First-principles data

crystal, space group, system, method, remark, isotropic HFCC of magnesium-25 [MHz], anisotropic ²⁵Mg hyperfine coupling constant b (A∥ = a + 2b) [MHz]
MgO, Fm-3m, "interstitial H next to interstitial H, charge -1, spin 1/2, about D2h symmetry, nucleus: Mg with 2 H at 1.76 Å and 4 O at 2.03 to 2.14 Å, 1.76 Å from the atom with the most spin, mean of 2 alike", HSE06, this charge is never the stable one; the isotropic part lacks core polarization, 6.98, -0.57
α-Al2O3, R-3c, "Mg on Al's site next to interstitial H, charge +1, spin 1/2, about C1 symmetry, nucleus: Mg with 6 O at 1.89 to 2.22 Å, part of the defect, 3.34 Å from the atom with the most spin", r2SCAN on HSE06 geometries, this charge is never the stable one; the isotropic part lacks core polarization, 0.01, -0.10
β-Si3N4, P63/m, "Mg on Si's site next to O on N's site, charge +1, spin 1, on the N site with 3 Si at a mean 1.74 Å, about C1 symmetry, nucleus: Mg with 3 N at 1.90 to 2.01 Å and 1 O at 1.94 Å, part of the defect, 1.97 Å from the atom with the most spin", r2SCAN on HSE06 geometries, the isotropic part lacks core polarization, 2.75, -0.05
α-quartz silica, P3_221, "nitrogen–magnesium complex (N_O–Mg_Si), charge -1, spin 1, about C1 symmetry, nucleus: Mg with 3 O at 1.84 to 1.86 Å and 1 N at 2.12 Å, part of the defect, 2.12 Å from the atom with the most spin", HSE06, the isotropic part lacks core polarization, 1.42, -0.40